Relaxed structures from a DFT study of the Si vacancy on Si-terminated MnP-type PdSi(001)

They can include metastable forms and reference structures, such as a clean host or a free molecule. Learned potentials proposed many of the starting structures, and made any amorphous part.

A slab (Pd48Si55), relaxed in r2SCAN with the first 48 atoms held:
103
Lattice="6.9001 -11.1664 0 6.9001 11.1664 0 0 0 24" pbc="T T F"
Si 4.313 -6.566 6.5
Si 7.763 -6.566 6.5
Si 0.863 -0.982 6.5
Si 4.313 -0.982 6.5
Si 7.763 -0.982 6.5
Si 11.213 -0.982 6.5
Si 4.313 4.601 6.5
Si 7.763 4.601 6.5
Pd 6.038 -8.358 7.228
Pd 2.587 -2.775 7.228
Pd 6.038 -2.775 7.228
Pd 9.488 -2.775 7.228
Pd 2.587 2.808 7.228
Pd 6.038 2.808 7.228
Pd 9.488 2.808 7.228
Pd 6.038 8.391 7.228
Pd 6.038 -5.567 7.951
Pd 9.488 -5.567 7.951
Pd 2.587 0.017 7.951
Pd 6.038 0.016 7.951
Pd 9.488 0.017 7.951
Pd 12.938 0.017 7.951
Pd 6.038 5.6 7.951
Pd 9.488 5.6 7.951
Si 7.763 -9.357 8.679
Si 4.313 -3.774 8.679
Si 7.763 -3.774 8.679
Si 11.213 -3.774 8.679
Si 4.313 1.809 8.679
Si 7.763 1.809 8.679
Si 11.213 1.809 8.679
Si 7.763 7.393 8.679
Si 6.038 -7.393 9.565
Si 2.587 -1.809 9.565
Si 6.038 -1.809 9.565
Si 9.488 -1.809 9.565
Si 2.587 3.774 9.565
Si 6.038 3.774 9.565
Si 9.488 3.774 9.565
Si 6.038 9.357 9.565
Pd 4.313 -5.6 10.294
Pd 7.763 -5.6 10.294
Pd 0.863 -0.016 10.294
Pd 4.313 -0.016 10.294
Pd 7.763 -0.017 10.294
Pd 11.213 -0.017 10.294
Pd 4.313 5.567 10.294
Pd 7.763 5.567 10.294
Pd 7.764 -8.38 10.911
Pd 4.285 -2.805 10.931
Pd 7.757 -2.805 10.992
Pd 11.235 -2.809 10.991
Pd 4.33 2.773 10.996
Pd 7.753 2.766 10.955
Pd 11.203 2.75 10.977
Pd 7.775 8.354 11.002
Si 12.97 0.917 11.739
Si 2.569 0.98 11.725
Si 6.027 -4.628 11.79
Si 9.478 -4.608 11.798
Si 6.039 0.934 11.81
Si 9.471 0.94 11.761
Si 6.033 6.547 11.794
Si 9.512 6.548 11.783
Si 7.762 4.624 12.613
Si 4.325 -6.709 12.654
Si 7.724 -6.481 12.684
Si 0.934 -1.084 12.728
Si 4.239 -0.969 12.69
Si 7.736 -1.016 12.714
Si 11.3 -0.99 12.687
Si 4.292 4.501 12.711
Pd 6.176 -8.366 13.166
Pd 5.909 -2.709 13.2
Pd 2.44 2.893 13.171
Pd 2.714 -2.787 13.31
Pd 9.513 -2.708 13.27
Pd 6.129 2.795 13.321
Pd 9.411 2.777 13.285
Pd 6.06 8.404 13.331
Pd 2.537 0.188 14.02
Pd 5.844 -5.66 14.134
Pd 9.55 0.073 14.127
Pd 13.052 0.074 14.133
Pd 9.577 5.504 14.072
Pd 5.973 5.578 14.133
Pd 9.505 -5.59 14.202
Pd 5.987 -0.026 14.196
Si 4.326 1.821 14.695
Si 11.254 1.802 14.687
Si 11.16 -3.865 14.763
Si 7.758 1.609 14.915
Si 4.441 -3.844 15.018
Si 7.712 -9.25 15.084
Si 7.83 4.013 15.066
Si 8.412 -3.619 15.41
Si 8.991 7.422 15.407
Si 6.28 -2.304 15.534
Si 5.834 -7.752 15.568
Si 2.747 3.356 15.562
Si 9.988 -1.848 15.681
Si 12.407 -1.75 15.668
Si 6.629 7.367 15.728

A slab (Pd48Si55), relaxed in r2SCAN with the first 48 atoms held:
103
Lattice="6.9001 -11.1664 0 6.9001 11.1664 0 0 0 24" pbc="T T F"
Si 4.313 -6.566 6.5
Si 7.763 -6.566 6.5
Si 0.863 -0.982 6.5
Si 4.313 -0.982 6.5
Si 7.763 -0.982 6.5
Si 11.213 -0.982 6.5
Si 4.313 4.601 6.5
Si 7.763 4.601 6.5
Pd 6.038 -8.358 7.228
Pd 2.587 -2.775 7.228
Pd 6.038 -2.775 7.228
Pd 9.488 -2.775 7.228
Pd 2.587 2.808 7.228
Pd 6.038 2.808 7.228
Pd 9.488 2.808 7.228
Pd 6.038 8.391 7.228
Pd 6.038 -5.567 7.951
Pd 9.488 -5.567 7.951
Pd 2.587 0.017 7.951
Pd 6.038 0.016 7.951
Pd 9.488 0.017 7.951
Pd 12.938 0.017 7.951
Pd 6.038 5.6 7.951
Pd 9.488 5.6 7.951
Si 7.763 -9.357 8.679
Si 4.313 -3.774 8.679
Si 7.763 -3.774 8.679
Si 11.213 -3.774 8.679
Si 4.313 1.809 8.679
Si 7.763 1.809 8.679
Si 11.213 1.809 8.679
Si 7.763 7.393 8.679
Si 6.038 -7.393 9.565
Si 2.587 -1.809 9.565
Si 6.038 -1.809 9.565
Si 9.488 -1.809 9.565
Si 2.587 3.774 9.565
Si 6.038 3.774 9.565
Si 9.488 3.774 9.565
Si 6.038 9.357 9.565
Pd 4.313 -5.6 10.294
Pd 7.763 -5.6 10.294
Pd 0.863 -0.016 10.294
Pd 4.313 -0.016 10.294
Pd 7.763 -0.017 10.294
Pd 11.213 -0.017 10.294
Pd 4.313 5.567 10.294
Pd 7.763 5.567 10.294
Pd 11.185 -2.805 10.931
Pd 7.764 2.787 10.911
Pd 7.753 -8.4 10.955
Pd 4.335 -2.809 10.991
Pd 7.775 -2.812 11.002
Pd 4.303 2.75 10.977
Pd 11.23 2.772 10.996
Pd 7.757 8.361 10.992
Si 6.07 0.917 11.739
Si 9.469 0.98 11.725
Si 6.033 -4.619 11.795
Si 9.512 -4.619 11.783
Si 2.571 0.941 11.761
Si 12.939 0.934 11.81
Si 6.027 6.539 11.79
Si 9.479 6.558 11.798
Si 7.761 -6.542 12.614
Si 4.292 -6.665 12.71
Si 7.834 -1.084 12.728
Si 0.835 -1.017 12.714
Si 4.4 -0.989 12.687
Si 11.138 -0.969 12.691
Si 4.325 4.458 12.654
Si 7.725 4.685 12.685
Pd 6.176 2.801 13.166
Pd 9.34 2.894 13.171
Pd 5.907 8.457 13.2
Pd 6.129 -8.371 13.321
Pd 6.06 -2.762 13.331
Pd 9.614 -2.787 13.31
Pd 2.613 -2.707 13.27
Pd 2.51 2.778 13.285
Pd 9.435 0.189 14.021
Pd 9.577 -5.662 14.072
Pd 5.971 -5.588 14.134
Pd 2.649 0.073 14.128
Pd 6.152 0.074 14.133
Pd 5.843 5.507 14.134
Pd 12.888 -0.025 14.196
Pd 9.507 5.576 14.202
Si 4.354 1.802 14.687
Si 11.226 1.821 14.695
Si 4.26 -3.863 14.763
Si 7.758 -9.556 14.914
Si 11.341 -3.843 15.019
Si 7.83 -7.152 15.066
Si 7.712 1.917 15.084
Si 8.992 -3.744 15.408
Si 8.415 7.546 15.409
Si 6.282 8.863 15.533
Si 5.834 3.415 15.568
Si 9.647 3.356 15.562
Si 6.631 -3.799 15.727
Si 3.089 -1.849 15.682
Si 5.509 -1.749 15.669

A slab (Pd48Si55), relaxed in r2SCAN with the first 48 atoms held:
103
Lattice="6.9001 -11.1664 0 6.9001 11.1664 0 0 0 24" pbc="T T F"
Si 4.313 -6.566 6.5
Si 7.763 -6.566 6.5
Si 0.863 -0.982 6.5
Si 4.313 -0.982 6.5
Si 7.763 -0.982 6.5
Si 11.213 -0.982 6.5
Si 4.313 4.601 6.5
Si 7.763 4.601 6.5
Pd 6.038 -8.358 7.228
Pd 2.587 -2.775 7.228
Pd 6.038 -2.775 7.228
Pd 9.488 -2.775 7.228
Pd 2.587 2.808 7.228
Pd 6.038 2.808 7.228
Pd 9.488 2.808 7.228
Pd 6.038 8.391 7.228
Pd 6.038 -5.567 7.951
Pd 9.488 -5.567 7.951
Pd 2.587 0.017 7.951
Pd 6.038 0.016 7.951
Pd 9.488 0.017 7.951
Pd 12.938 0.017 7.951
Pd 6.038 5.6 7.951
Pd 9.488 5.6 7.951
Si 7.763 -9.357 8.679
Si 4.313 -3.774 8.679
Si 7.763 -3.774 8.679
Si 11.213 -3.774 8.679
Si 4.313 1.809 8.679
Si 7.763 1.809 8.679
Si 11.213 1.809 8.679
Si 7.763 7.393 8.679
Si 6.038 -7.393 9.565
Si 2.587 -1.809 9.565
Si 6.038 -1.809 9.565
Si 9.488 -1.809 9.565
Si 2.587 3.774 9.565
Si 6.038 3.774 9.565
Si 9.488 3.774 9.565
Si 6.038 9.357 9.565
Pd 4.313 -5.6 10.294
Pd 7.763 -5.6 10.294
Pd 0.863 -0.016 10.294
Pd 4.313 -0.016 10.294
Pd 7.763 -0.017 10.294
Pd 11.213 -0.017 10.294
Pd 4.313 5.567 10.294
Pd 7.763 5.567 10.294
Pd 11.21 -2.82 10.905
Pd 7.795 -8.373 10.985
Pd 4.316 -2.796 10.973
Pd 7.751 -2.819 10.982
Pd 4.294 2.743 10.978
Pd 7.771 2.772 11.007
Pd 11.177 2.779 10.968
Pd 7.776 8.343 10.972
Si 6.048 -4.636 11.801
Si 9.472 -4.617 11.761
Si 6.057 0.94 11.779
Si 12.941 0.928 11.776
Si 2.562 0.976 11.787
Si 9.495 0.963 11.808
Si 6.039 6.499 11.782
Si 9.488 6.567 11.777
Si 4.305 4.558 12.558
Si 7.683 4.593 12.65
Si 4.249 -6.55 12.705
Si 0.844 -1.062 12.658
Si 7.817 -1.059 12.672
Si 11.236 -0.988 12.658
Si 4.301 -0.943 12.691
Si 7.844 -6.551 12.755
Pd 6.005 -8.297 13.127
Pd 9.606 -2.716 13.193
Pd 5.939 8.4 13.179
Pd 2.631 -2.702 13.267
Pd 5.99 -2.746 13.275
Pd 5.985 2.794 13.28
Pd 2.577 2.825 13.352
Pd 9.562 2.785 13.368
Pd 9.738 -5.518 14.105
Pd 9.338 5.668 14.146
Pd 6.049 -5.58 14.178
Pd 13.009 -0.111 14.167
Pd 6.149 0.01 14.153
Pd 9.492 -0.03 14.178
Pd 2.461 0.088 14.164
Pd 5.821 5.545 14.192
Si 7.624 -9.36 14.772
Si 4.262 -3.937 14.789
Si 7.789 1.697 14.784
Si 11.36 1.704 14.795
Si 4.341 1.484 14.931
Si 11.272 -3.656 14.972
Si 4.255 3.834 15.098
Si 7.667 4.03 15.151
Si 7.18 -3.661 15.342
Si 9.268 -2.38 15.534
Si 8.512 7.629 15.457
Si 6.356 8.845 15.499
Si 6.008 -7.758 15.565
Si 5.558 -1.928 15.659
Si 3.158 -1.786 15.669

A slab (Pd48Si55), relaxed in r2SCAN with the first 48 atoms held:
103
Lattice="6.9001 -11.1664 0 6.9001 11.1664 0 0 0 24" pbc="T T F"
Si 4.313 -6.566 6.5
Si 7.763 -6.566 6.5
Si 0.863 -0.982 6.5
Si 4.313 -0.982 6.5
Si 7.763 -0.982 6.5
Si 11.213 -0.982 6.5
Si 4.313 4.601 6.5
Si 7.763 4.601 6.5
Pd 6.038 -8.358 7.228
Pd 2.587 -2.775 7.228
Pd 6.038 -2.775 7.228
Pd 9.488 -2.775 7.228
Pd 2.587 2.808 7.228
Pd 6.038 2.808 7.228
Pd 9.488 2.808 7.228
Pd 6.038 8.391 7.228
Pd 6.038 -5.567 7.951
Pd 9.488 -5.567 7.951
Pd 2.587 0.017 7.951
Pd 6.038 0.016 7.951
Pd 9.488 0.017 7.951
Pd 12.938 0.017 7.951
Pd 6.038 5.6 7.951
Pd 9.488 5.6 7.951
Si 7.763 -9.357 8.679
Si 4.313 -3.774 8.679
Si 7.763 -3.774 8.679
Si 11.213 -3.774 8.679
Si 4.313 1.809 8.679
Si 7.763 1.809 8.679
Si 11.213 1.809 8.679
Si 7.763 7.393 8.679
Si 6.038 -7.393 9.565
Si 2.587 -1.809 9.565
Si 6.038 -1.809 9.565
Si 9.488 -1.809 9.565
Si 2.587 3.774 9.565
Si 6.038 3.774 9.565
Si 9.488 3.774 9.565
Si 6.038 9.357 9.565
Pd 4.313 -5.6 10.294
Pd 7.763 -5.6 10.294
Pd 0.863 -0.016 10.294
Pd 4.313 -0.016 10.294
Pd 7.763 -0.017 10.294
Pd 11.213 -0.017 10.294
Pd 4.313 5.567 10.294
Pd 7.763 5.567 10.294
Pd 4.312 2.787 10.929
Pd 7.766 8.351 10.902
Pd 7.741 -8.388 11.012
Pd 4.311 -2.812 10.964
Pd 7.757 -2.808 10.977
Pd 11.207 -2.807 10.989
Pd 7.785 2.77 10.993
Pd 11.219 2.767 10.963
Si 6.013 0.945 11.737
Si 6.04 -4.625 11.778
Si 9.49 -4.628 11.806
Si 2.599 0.939 11.774
Si 9.504 0.94 11.777
Si 12.931 0.952 11.813
Si 6.047 6.523 11.797
Si 9.473 6.537 11.754
Si 4.274 -6.544 12.616
Si 0.898 -0.975 12.659
Si 4.285 -1.037 12.674
Si 7.71 -0.972 12.669
Si 11.23 -1.033 12.716
Si 7.805 4.499 12.705
Si 4.339 4.673 12.709
Si 7.71 -6.655 12.76
Pd 2.494 -2.721 13.174
Pd 2.712 2.834 13.194
Pd 5.925 2.826 13.182
Pd 6.163 8.446 13.178
Pd 5.95 -8.364 13.346
Pd 6.031 -2.733 13.258
Pd 9.446 -2.734 13.278
Pd 9.561 2.78 13.31
Pd 9.444 0.047 14.143
Pd 5.964 0.092 14.123
Pd 6.241 5.535 14.148
Pd 9.425 5.62 14.056
Pd 9.435 -5.607 14.2
Pd 5.906 -5.505 14.171
Pd 2.639 -0.019 14.151
Pd 12.978 -0.049 14.19
Si 7.774 -9.402 14.708
Si 7.716 -3.897 14.742
Si 7.74 1.794 14.709
Si 11.24 1.58 14.944
Si 7.765 7.363 14.979
Si 4.338 1.896 15.056
Si 11.123 3.948 15.105
Si 10.566 -3.663 15.395
Si 4.99 -3.559 15.434
Si 2.815 -2.41 15.507
Si 5.804 8.766 15.498
Si 2.413 3.358 15.581
Si 6.233 3.395 15.584
Si 8.958 -1.92 15.674
Si 6.534 -1.787 15.653

A slab (Pd48Si55), relaxed in r2SCAN with the first 48 atoms held:
103
Lattice="6.9001 -11.1664 0 6.9001 11.1664 0 0 0 24" pbc="T T F"
Si 4.313 -6.566 6.5
Si 7.763 -6.566 6.5
Si 0.863 -0.982 6.5
Si 4.313 -0.982 6.5
Si 7.763 -0.982 6.5
Si 11.213 -0.982 6.5
Si 4.313 4.601 6.5
Si 7.763 4.601 6.5
Pd 6.038 -8.358 7.228
Pd 2.587 -2.775 7.228
Pd 6.038 -2.775 7.228
Pd 9.488 -2.775 7.228
Pd 2.587 2.808 7.228
Pd 6.038 2.808 7.228
Pd 9.488 2.808 7.228
Pd 6.038 8.391 7.228
Pd 6.038 -5.567 7.951
Pd 9.488 -5.567 7.951
Pd 2.587 0.017 7.951
Pd 6.038 0.016 7.951
Pd 9.488 0.017 7.951
Pd 12.938 0.017 7.951
Pd 6.038 5.6 7.951
Pd 9.488 5.6 7.951
Si 7.763 -9.357 8.679
Si 4.313 -3.774 8.679
Si 7.763 -3.774 8.679
Si 11.213 -3.774 8.679
Si 4.313 1.809 8.679
Si 7.763 1.809 8.679
Si 11.213 1.809 8.679
Si 7.763 7.393 8.679
Si 6.038 -7.393 9.565
Si 2.587 -1.809 9.565
Si 6.038 -1.809 9.565
Si 9.488 -1.809 9.565
Si 2.587 3.774 9.565
Si 6.038 3.774 9.565
Si 9.488 3.774 9.565
Si 6.038 9.357 9.565
Pd 4.313 -5.6 10.294
Pd 7.763 -5.6 10.294
Pd 0.863 -0.016 10.294
Pd 4.313 -0.016 10.294
Pd 7.763 -0.017 10.294
Pd 11.213 -0.017 10.294
Pd 4.313 5.567 10.294
Pd 7.763 5.567 10.294
Pd 7.779 -8.379 10.946
Pd 7.732 2.781 10.942
Pd 7.731 8.352 10.917
Pd 4.332 -2.803 11.002
Pd 7.791 -2.799 11.026
Pd 11.169 -2.824 11.023
Pd 4.343 2.76 10.979
Pd 11.223 2.757 10.958
Si 6.035 -4.559 11.717
Si 9.466 0.921 11.722
Si 12.952 1.006 11.733
Si 9.484 -4.642 11.835
Si 2.615 0.905 11.769
Si 6.045 0.991 11.784
Si 9.477 6.499 11.759
Si 6.052 6.566 11.756
Si 11.232 -1.012 12.64
Si 0.84 -0.925 12.626
Si 4.287 -6.737 12.683
Si 4.458 4.494 12.679
Si 7.772 4.616 12.698
Si 7.772 -6.52 12.784
Si 4.329 -1.18 12.822
Si 7.752 -0.94 12.777
Pd 2.353 -2.795 13.189
Pd 2.574 2.812 13.18
Pd 9.378 2.797 13.157
Pd 6.117 8.5 13.214
Pd 6.181 -8.345 13.304
Pd 6.165 2.863 13.337
Pd 6.162 -2.766 13.385
Pd 9.387 -2.806 13.472
Pd 5.822 -5.491 13.971
Pd 5.937 0.155 14.048
Pd 9.643 0.096 14.106
Pd 12.911 0.143 14.107
Pd 9.632 5.556 14.105
Pd 6.063 5.709 14.068
Pd 9.716 -5.688 14.166
Pd 2.596 -0.11 14.162
Si 4.192 -3.656 14.639
Si 7.706 -4.225 14.686
Si 11.266 1.984 14.691
Si 7.827 -9.436 14.795
Si 11.412 -3.804 14.864
Si 4.025 1.677 14.996
Si 8.123 1.76 15.078
Si 7.389 7.575 15.284
Si 2.538 -2.232 15.577
Si 2.446 3.378 15.624
Si 9.737 3.541 15.578
Si 5.796 9.367 15.621
Si 10.296 -1.603 15.686
Si 6.053 2.457 15.779
Si 9.386 -3.733 16.164

A slab (Pd48Si55), relaxed in r2SCAN with the first 48 atoms held:
103
Lattice="6.9001 -11.1664 0 6.9001 11.1664 0 0 0 24" pbc="T T F"
Si 4.313 -6.566 6.5
Si 7.763 -6.566 6.5
Si 0.863 -0.982 6.5
Si 4.313 -0.982 6.5
Si 7.763 -0.982 6.5
Si 11.213 -0.982 6.5
Si 4.313 4.601 6.5
Si 7.763 4.601 6.5
Pd 6.038 -8.358 7.228
Pd 2.587 -2.775 7.228
Pd 6.038 -2.775 7.228
Pd 9.488 -2.775 7.228
Pd 2.587 2.808 7.228
Pd 6.038 2.808 7.228
Pd 9.488 2.808 7.228
Pd 6.038 8.391 7.228
Pd 6.038 -5.567 7.951
Pd 9.488 -5.567 7.951
Pd 2.587 0.017 7.951
Pd 6.038 0.016 7.951
Pd 9.488 0.017 7.951
Pd 12.938 0.017 7.951
Pd 6.038 5.6 7.951
Pd 9.488 5.6 7.951
Si 7.763 -9.357 8.679
Si 4.313 -3.774 8.679
Si 7.763 -3.774 8.679
Si 11.213 -3.774 8.679
Si 4.313 1.809 8.679
Si 7.763 1.809 8.679
Si 11.213 1.809 8.679
Si 7.763 7.393 8.679
Si 6.038 -7.393 9.565
Si 2.587 -1.809 9.565
Si 6.038 -1.809 9.565
Si 9.488 -1.809 9.565
Si 2.587 3.774 9.565
Si 6.038 3.774 9.565
Si 9.488 3.774 9.565
Si 6.038 9.357 9.565
Pd 4.313 -5.6 10.294
Pd 7.763 -5.6 10.294
Pd 0.863 -0.016 10.294
Pd 4.313 -0.016 10.294
Pd 7.763 -0.017 10.294
Pd 11.213 -0.017 10.294
Pd 4.313 5.567 10.294
Pd 7.763 5.567 10.294
Pd 4.288 2.772 10.938
Pd 11.205 2.781 10.938
Pd 7.799 -8.4 10.99
Pd 4.321 -2.811 10.963
Pd 7.758 -2.81 11.042
Pd 11.166 -2.799 10.969
Pd 7.755 2.755 10.953
Pd 7.786 8.365 10.987
Si 6.053 0.935 11.724
Si 9.502 0.987 11.735
Si 6.049 -4.659 11.795
Si 9.491 -4.56 11.783
Si 2.591 0.925 11.794
Si 12.931 0.925 11.77
Si 6.02 6.522 11.753
Si 9.485 6.537 11.788
Si 7.701 4.524 12.596
Si 4.304 -6.513 12.712
Si 7.881 -1.093 12.745
Si 0.906 -1.046 12.72
Si 4.396 -0.939 12.672
Si 11.166 -0.932 12.728
Si 4.269 4.609 12.685
Si 7.882 -6.728 12.768
Pd 5.944 8.442 13.145
Pd 5.944 -8.341 13.177
Pd 5.941 2.827 13.172
Pd 9.534 2.913 13.194
Pd 2.671 -2.798 13.327
Pd 5.815 -2.806 13.331
Pd 9.602 -2.724 13.43
Pd 2.75 2.727 13.351
Pd 9.483 -5.457 14.03
Pd 9.45 0.239 14.044
Pd 13.029 0.014 14.145
Pd 6.352 0.186 14.12
Pd 6.068 5.499 14.146
Pd 6.21 -5.616 14.167
Pd 2.656 -0.007 14.15
Pd 9.247 5.543 14.166
Si 7.793 -9.335 14.69
Si 7.707 7.378 14.708
Si 7.553 -3.67 14.866
Si 4.405 1.624 14.86
Si 7.716 2.041 14.869
Si 4.231 -4.387 14.985
Si 4.698 7.333 15.005
Si 11.329 1.917 15.074
Si 4.003 -2.047 15.331
Si 6.28 -7.732 15.565
Si 6.297 -1.688 15.614
Si 5.81 3.425 15.583
Si 9.525 3.443 15.588
Si 6.298 9.079 15.574
Si 9.555 -3.458 15.936

A slab (Pd48Si55), relaxed in r2SCAN with the first 48 atoms held:
103
Lattice="6.9001 -11.1664 0 6.9001 11.1664 0 0 0 24" pbc="T T F"
Si 4.313 -6.566 6.5
Si 7.763 -6.566 6.5
Si 0.863 -0.982 6.5
Si 4.313 -0.982 6.5
Si 7.763 -0.982 6.5
Si 11.213 -0.982 6.5
Si 4.313 4.601 6.5
Si 7.763 4.601 6.5
Pd 6.038 -8.358 7.228
Pd 2.587 -2.775 7.228
Pd 6.038 -2.775 7.228
Pd 9.488 -2.775 7.228
Pd 2.587 2.808 7.228
Pd 6.038 2.808 7.228
Pd 9.488 2.808 7.228
Pd 6.038 8.391 7.228
Pd 6.038 -5.567 7.951
Pd 9.488 -5.567 7.951
Pd 2.587 0.017 7.951
Pd 6.038 0.016 7.951
Pd 9.488 0.017 7.951
Pd 12.938 0.017 7.951
Pd 6.038 5.6 7.951
Pd 9.488 5.6 7.951
Si 7.763 -9.357 8.679
Si 4.313 -3.774 8.679
Si 7.763 -3.774 8.679
Si 11.213 -3.774 8.679
Si 4.313 1.809 8.679
Si 7.763 1.809 8.679
Si 11.213 1.809 8.679
Si 7.763 7.393 8.679
Si 6.038 -7.393 9.565
Si 2.587 -1.809 9.565
Si 6.038 -1.809 9.565
Si 9.488 -1.809 9.565
Si 2.587 3.774 9.565
Si 6.038 3.774 9.565
Si 9.488 3.774 9.565
Si 6.038 9.357 9.565
Pd 4.313 -5.6 10.294
Pd 7.763 -5.6 10.294
Pd 0.863 -0.016 10.294
Pd 4.313 -0.016 10.294
Pd 7.763 -0.017 10.294
Pd 11.213 -0.017 10.294
Pd 4.313 5.567 10.294
Pd 7.763 5.567 10.294
Pd 4.34 -2.805 10.931
Pd 7.761 2.787 10.911
Pd 7.772 -8.4 10.955
Pd 7.75 -2.813 11.002
Pd 11.19 -2.809 10.991
Pd 4.295 2.772 10.996
Pd 11.222 2.75 10.977
Pd 7.769 8.361 10.993
Si 9.455 0.917 11.739
Si 6.056 0.98 11.725
Si 6.013 -4.619 11.784
Si 9.493 -4.619 11.794
Si 2.586 0.933 11.81
Si 12.955 0.94 11.761
Si 9.498 6.539 11.79
Si 6.047 6.558 11.798
Si 7.764 -6.542 12.614
Si 4.3 -6.709 12.654
Si 7.691 -1.085 12.728
Si 0.89 -1.018 12.714
Si 4.387 -0.968 12.69
Si 11.125 -0.989 12.687
Si 4.333 4.501 12.71
Si 7.801 4.685 12.685
Pd 2.719 -2.709 13.2
Pd 9.35 2.801 13.167
Pd 6.184 2.894 13.171
Pd 6.114 -8.389 13.285
Pd 5.909 -2.787 13.31
Pd 9.467 -2.762 13.331
Pd 2.496 2.795 13.321
Pd 6.01 8.459 13.27
Pd 6.092 0.189 14.021
Pd 5.948 -5.662 14.072
Pd 9.553 -5.588 14.133
Pd 9.371 0.075 14.133
Pd 12.877 0.072 14.128
Pd 9.682 5.506 14.134
Pd 2.637 -0.025 14.196
Pd 6.018 5.577 14.202
Si 4.298 1.82 14.695
Si 11.171 1.8 14.688
Si 11.265 -3.865 14.765
Si 7.767 -9.555 14.914
Si 4.184 -3.845 15.021
Si 7.695 -7.151 15.066
Si 7.813 1.918 15.084
Si 6.534 -3.743 15.407
Si 7.109 7.547 15.409
Si 2.343 -2.304 15.533
Si 5.877 3.356 15.561
Si 9.692 3.414 15.568
Si 8.895 -3.798 15.726
Si 12.434 -1.849 15.682
Si 10.014 -1.747 15.669

A slab (Pd48Si55), relaxed in r2SCAN with the first 48 atoms held:
103
Lattice="6.9001 -11.1664 0 6.9001 11.1664 0 0 0 24" pbc="T T F"
Si 4.313 -6.566 6.5
Si 7.763 -6.566 6.5
Si 0.863 -0.982 6.5
Si 4.313 -0.982 6.5
Si 7.763 -0.982 6.5
Si 11.213 -0.982 6.5
Si 4.313 4.601 6.5
Si 7.763 4.601 6.5
Pd 6.038 -8.358 7.228
Pd 2.587 -2.775 7.228
Pd 6.038 -2.775 7.228
Pd 9.488 -2.775 7.228
Pd 2.587 2.808 7.228
Pd 6.038 2.808 7.228
Pd 9.488 2.808 7.228
Pd 6.038 8.391 7.228
Pd 6.038 -5.567 7.951
Pd 9.488 -5.567 7.951
Pd 2.587 0.017 7.951
Pd 6.038 0.016 7.951
Pd 9.488 0.017 7.951
Pd 12.938 0.017 7.951
Pd 6.038 5.6 7.951
Pd 9.488 5.6 7.951
Si 7.763 -9.357 8.679
Si 4.313 -3.774 8.679
Si 7.763 -3.774 8.679
Si 11.213 -3.774 8.679
Si 4.313 1.809 8.679
Si 7.763 1.809 8.679
Si 11.213 1.809 8.679
Si 7.763 7.393 8.679
Si 6.038 -7.393 9.565
Si 2.587 -1.809 9.565
Si 6.038 -1.809 9.565
Si 9.488 -1.809 9.565
Si 2.587 3.774 9.565
Si 6.038 3.774 9.565
Si 9.488 3.774 9.565
Si 6.038 9.357 9.565
Pd 4.313 -5.6 10.294
Pd 7.763 -5.6 10.294
Pd 0.863 -0.016 10.294
Pd 4.313 -0.016 10.294
Pd 7.763 -0.017 10.294
Pd 11.213 -0.017 10.294
Pd 4.313 5.567 10.294
Pd 7.763 5.567 10.294
Pd 11.213 -2.812 10.893
Pd 11.213 2.767 10.926
Pd 7.789 -8.377 11.013
Pd 4.312 -2.795 10.971
Pd 7.757 -2.818 10.979
Pd 4.312 2.744 10.957
Pd 7.737 2.79 11.013
Pd 7.768 8.349 10.978
Si 6.058 -4.635 11.8
Si 9.466 -4.634 11.761
Si 9.49 0.932 11.775
Si 12.936 0.932 11.775
Si 2.569 0.955 11.791
Si 6.056 0.955 11.79
Si 6.059 6.533 11.761
Si 9.467 6.531 11.799
Si 4.312 4.58 12.546
Si 4.313 -6.536 12.651
Si 0.813 -1.068 12.689
Si 7.812 -1.068 12.689
Si 11.213 -0.957 12.664
Si 4.313 -0.936 12.699
Si 7.847 -6.621 12.789
Si 7.678 4.545 12.789
Pd 5.915 -8.339 13.19
Pd 9.624 -2.731 13.174
Pd 9.611 2.828 13.189
Pd 5.901 8.435 13.174
Pd 2.631 -2.737 13.259
Pd 5.993 -2.737 13.258
Pd 2.68 2.808 13.329
Pd 5.945 2.808 13.329
Pd 9.729 -5.533 14.1
Pd 5.795 5.634 14.101
Pd 6.094 -5.625 14.197
Pd 2.464 0.037 14.165
Pd 6.162 0.038 14.165
Pd 9.446 -0.035 14.157
Pd 12.979 -0.034 14.158
Pd 9.432 5.54 14.196
Si 7.739 -9.343 14.689
Si 7.786 1.824 14.689
Si 4.312 -3.95 14.752
Si 11.213 -3.64 14.984
Si 4.312 1.463 15.013
Si 11.213 1.845 15.067
Si 4.313 3.831 15.07
Si 7.106 -3.67 15.358
Si 8.418 7.494 15.356
Si 9.193 -2.379 15.497
Si 6.332 8.789 15.496
Si 6.182 -7.799 15.585
Si 9.344 3.368 15.585
Si 3.093 -1.908 15.656
Si 5.531 -1.905 15.656
